First-principles data

trigonal CGe4Sn3 (P3m1), neutral vacancy on the C sublattice, 32-atom cell
functional: HSE12s
electronic density of states near the Fermi level (within about 0.4 eV): 0.187 states/eV per atom

trigonal discandium carbide (P-3m1)
functional: DFT-LDA
electronic density of states near the Fermi level (within about 0.4 eV): 0.873 states/eV per atom

orthorhombic Co4Ge3Hf6Si3 (Amm2)
functional: HSE06 hybrid DFT
electronic density of states near the Fermi level (within about 0.4 eV): 0.463 states/eV per atom
E_mix (ref. Hf3Co2Si3 and Hf3Co2Ge3, both Cmcm): 14.49 meV per atom

tetragonal BaCaMg (I4mm)
functional: N12-SX
electronic density of states near the Fermi level (within about 0.4 eV): 0.891 states/eV per atom

tetragonal B2Rh5Sc2V (P4/mbm), Mo substitutional on vanadium, 1 in 4
functional: HSE06 hybrid DFT
electronic density of states near the Fermi level (within about 0.4 eV): 0.194 states/eV per atom
spin polarization near the Fermi level: 10.93 %
total magnetic moment per cell: 7.406 Bohr magnetons
maximum site-projected spin moment: 1.804 Bohr magnetons

Ni3Sn-type InNi3, W substitutional on In, 1 in 6
functional: DFT (PBEsol)
remark: doubtful: the average over energy may be far from the value at the Fermi level itself, and can even change the other way
electronic density of states near the Fermi level (within about 0.4 eV): 1.086 states/eV per atom

trigonal Cu4GaPd7 (P-3m1), Rh substitutional on Pd (next to 6 Cu and 8 Pd), 1 in 21
functional: HSE12
electronic density of states near the Fermi level (within about 0.4 eV): 0.293 states/eV per atom

Co3GaAl3 (R-3m)
functional: DFT-LDA
electronic density of states near the Fermi level (within about 0.4 eV): 0.556 states/eV per atom
spin polarization near the Fermi level: 4.99 %
maximum site-projected spin moment: 0.229 Bohr magnetons

hexagonal MoS4Ti (P-6m2), Hf substitutional on Ti, 1 in 4
functional: LAK
electronic density of states near the Fermi level (within about 0.4 eV): 0.253 states/eV per atom

PuS (Fm-3m), P substituting for S, 1 in 16
functional: DFT-LDA
electronic density of states near the Fermi level (within about 0.4 eV): 2.814 states/eV per atom
spin polarization near the Fermi level: 86.55 %
total magnetic moment per cell: 86.32 Bohr magnetons
maximum site-projected spin moment: 4.773 Bohr magnetons

monoclinic hafnium digermanide (C2/c)
functional: optB86b-vdW
electronic density of states near the Fermi level (within about 0.4 eV): 0.291 states/eV per atom

trigonal PtSeTe (P-3m1), neutral vacancy on the Pt sublattice (next to 3 Se and 3 Te), 36-atom cell
functional: TM
electronic density of states near the Fermi level (within about 0.4 eV): 0.368 states/eV per atom

orthorhombic NbPd4Pt (Cmmm)
functional: DFT (PBEsol)
electronic density of states near the Fermi level (within about 0.4 eV): 0.710 states/eV per atom

HfCoAl (P31m), neutral Co vacancy (6-fold site), 27-atom cell
functional: HSE06 hybrid DFT
electronic density of states near the Fermi level (within about 0.4 eV): 0.421 states/eV per atom

tetragonal BiScSe (P4/nmm), neutral H in an interstitial position, 24-atom cell
functional: MS-PBEl
electronic density of states near the Fermi level (within about 0.4 eV): 0.492 states/eV per atom

rhombohedral Ge3PtTe4Y8 (R-3m), neutral vacancy on the Te sublattice (site 2 of 2), 32-atom cell
functional: r2SCAN+SOC
electronic density of states near the Fermi level (within about 0.4 eV): 0.439 states/eV per atom

trigonal Hf3N6NbTa2 (P3m1), neutral vacancy on the Nb sublattice, 48-atom cell
functional: DFT (PBEsol)
electronic density of states near the Fermi level (within about 0.4 eV): 0.273 states/eV per atom

TaMoS3Te (Pm), N substituting for S (site 1 of 6), 1 in 12
functional: vdW-DF3-opt2
electronic density of states near the Fermi level (within about 0.4 eV): 0.414 states/eV per atom

L21 Co2FeSi, Pb substitutional on Si, 1 in 8
functional: HSE06 hybrid DFT
electronic density of states near the Fermi level (within about 0.4 eV): 0.115 states/eV per atom
spin polarization near the Fermi level: 98.00 %
total magnetic moment per cell: 48 Bohr magnetons
maximum site-projected spin moment: 3.333 Bohr magnetons

monoclinic ordered Sn0.125Ge0.875 (C2/m), neutral vacancy on the Ge sublattice (site 5 of 5), 32-atom cell
functional: DFT (PBEsol)
remark: doubtful: a label or description may not fit the structure that was computed
electronic density of states near the Fermi level (within about 0.4 eV): 0.196 states/eV per atom

BaSi2 (P6/mmm), Ca substituting for Ba, 1 in 12
functional: HSE06 hybrid DFT
electronic density of states near the Fermi level (within about 0.4 eV): 0.458 states/eV per atom

tetragonal AsPt5Zr (P4/mmm), neutral Pt antisite on the Zr site, 28-atom cell
functional: rVV10
electronic density of states near the Fermi level (within about 0.4 eV): 0.457 states/eV per atom

tetragonal AlO4Pt (I4_1md), neutral vacancy on the Pt sublattice, 24-atom cell
functional: r2SCAN meta-GGA
electronic density of states near the Fermi level (within about 0.4 eV): 0.627 states/eV per atom

A15 IrMo3
functional: GAM
electronic density of states near the Fermi level (within about 0.4 eV): 1.123 states/eV per atom